r²SCAN+rVV10 gives Rb4Hf5O12 (space group R-3) an average volume per atom of 16 Å3/atom.
r2SCAN predicts that YBe3N3 (space group Pm-3n, No. 223) has an average volume per atom of 8 Å3/atom.
r2SCAN predicts that RbB4CN3 (space group Pccn, No. 56) has an average volume per atom of 14 Å3/atom.
r²SCAN+rVV10 gives Sc4Mg3CdSb4Te4 (space group P4/mmm) an average volume per atom of 26 Å3/atom.
HSE06 predicts that KCu9MgMnSb4S13 (space group C2, No. 5) has an average volume per atom of 21 Å3/atom.
r2SCAN predicts that Zr4O6(OH)4·H2O (space group C2/c, No. 15) has an average volume per atom of 10 Å3/atom.
r2SCAN predicts that Cu3SbTe (space group P4/nmm, No. 129) has an average volume per atom of 19 Å3/atom.
r²SCAN+rVV10 predicts that AuIn11Si12Se36 (space group C2, No. 5) has an average volume per atom of 25 Å3/atom.
r2SCAN predicts that MgCo8CdB8 (space group P2/c, No. 13) has an average volume per atom of 9 Å3/atom.
r2SCAN predicts that HgPt4Te3 (space group R-3m, No. 166) has an average volume per atom of 23 Å3/atom.
r2SCAN predicts that Tb4Ru7Si6 (space group Im-3m, No. 229) has an average volume per atom of 16 Å3/atom.
r2SCAN gives Hf4Ir2Pd2Sn2SbAs (space group R3m, No. 160) an average volume per atom of 20 Å3/atom.
r2SCAN gives TiCu5In2 (space group P4/mmm, No. 123) an average volume per atom of 14 Å3/atom.
r2SCAN predicts that Ti2AsH (space group Cmcm, No. 63) has an average volume per atom of 13 Å3/atom.
r²SCAN+U gives Sm2MnAlO6 (space group P2_1/c, No. 14) an average volume per atom of 11 Å3/atom.
r²SCAN+rVV10 gives Ca5V3O13 (space group P-6, No. 174) an average volume per atom of 14 Å3/atom.
HSE06 predicts that NbCuAu7In (space group Cm, No. 8) has an average volume per atom of 17 Å3/atom.
r2SCAN predicts that LiCu3SiSe4 (space group Pnma, No. 62) has an average volume per atom of 19 Å3/atom.
r2SCAN gives Ru2TaGe (space group I4/mmm, No. 139) an average volume per atom of 15 Å3/atom.
r²SCAN+rVV10 gives Ag2TiSbSe4 (space group Imma, No. 74) an average volume per atom of 22 Å3/atom.
r2SCAN predicts that Pt3Ge (space group C2/m, No. 12) has an average volume per atom of 15 Å3/atom.
r²SCAN+U+rVV10 predicts that MoSiO5 (space group P2/c) has an average volume per atom of 12 Å3/atom.
r2SCAN gives Ti2RuAu2 (space group I4/mmm, No. 139) an average volume per atom of 16 Å3/atom.
r²SCAN+rVV10 predicts that Sr3SbBr3 (space group I4_132, No. 214) has an average volume per atom of 37 Å3/atom.
r2SCAN predicts that YPd (space group P2_13, No. 198) has an average volume per atom of 23 Å3/atom.
r²SCAN+rVV10 predicts that Ba4Pt2HfTiO12 (space group P6_3mc, No. 186) has an average volume per atom of 14 Å3/atom.
r2SCAN gives ZrTiGe (space group P4/nmm) (no spin) an average volume per atom of 18 Å3/atom.
r2SCAN gives Ti5Pd2C4 (space group R-3m) an average volume per atom of 12 Å3/atom.
HSE06 predicts that MgNi2O3 (space group P4/mmm, No. 123) has an average volume per atom of 9 Å3/atom.
HSE06 predicts that K6O(SO4)2 (space group Fm-3m, No. 225) has an average volume per atom of 19 Å3/atom.
r²SCAN+U predicts that Ba2CaCrO6 (space group P2_1/m, No. 11) has an average volume per atom of 17 Å3/atom.
r2SCAN predicts that Pt3IrS4 (space group Cmmm, No. 65) has an average volume per atom of 18 Å3/atom.